Computed values

crystal & case & functional & remark & result \\
\hline
amorphous Al2O3 with 7.2 OH per nm² & surface Al atom (bonded to 5 O, and to O of the adsorbate; 1.8 Å below the adsorbate-free surface's top heavy atom) beside intact adsorbed Hf(OMe)4, coverage 0.90 per nm² & PBEsol ΔSCF on r²SCAN+rVV10 geometries & its lab check passed, but had no case like this; one small patch, and a learned potential made the glass; the surface is metastable, as it has a lower form; partly dissociated, with a bond stretched by over 18%; its calibration, in a metal, may not carry over; a bond of the surface opens & Al 2p3/2 core-level binding energy (CLBE, from the surface's pre-adsorption vacuum level, aligned to one measured peak) 79.43 eV \\
RuAl(110) (clean surface) & surface Al atom (bonded to 6 Ru and 4 Al, and to Ga of the adsorbate; 0.1 Å below the adsorbate-free surface's top heavy atom) beside intact adsorbed GaMe3, surface concentration Γ = 1.00 nm⁻² & RPBE ΔSCF on r²SCAN+rVV10 geometries & its lab check passed, but had no case like this; its calibration, in a metal, may not carry over; at best metastable, as a reacted form is lower & Al 2p3/2 binding energy (referenced to the Fermi level, calibrated to one measured line) 71.87 eV \\
AlN(10-10), with one F on each top Al and one H on each top N & - & HSE06 ΔSCF on r²SCAN+rVV10 geometries & its lab check passed, but had no case like this; its calibration, in a metal, may not carry over & vacuum-referenced Al 2p3/2 XPS binding energy of the interior component at a depth of roughly 6 Å (calibrated to a single measured peak) 80.03 eV \\
pristine aluminum (111) substrate & surface Al atom (bonded to 6 Al, and to 2 O of the adsorbate; 0.2 Å above the adsorbate-free surface's top heavy atom) beside reacted O3 (split into 3 × O (on Al)), surface concentration Γ = 0.91 nm⁻² & PBEsol ΔSCF on r²SCAN+rVV10 geometries & its lab check passed, but had no case like this; other products may be lower & Al 2p3/2 binding energy (referenced to the Fermi level, calibrated to one measured line) 73.53 eV; Al 2p3/2 chemical shift referenced to the substrate's own Al 2p3/2 line 0.89 eV \\
bare NiAl(110) & Al atom (bonded to 3 N, and to Ni of the surface) of intact adsorbed Al(NMe2)3, coverage 1.08 per nm² & RPBE ΔSCF on r²SCAN+rVV10 geometries & its lab check passed, but had no case like this; its calibration, in a metal, may not carry over & Al 2p3/2 binding energy (referenced to the Fermi level, calibrated to one measured line) 72.96 eV \\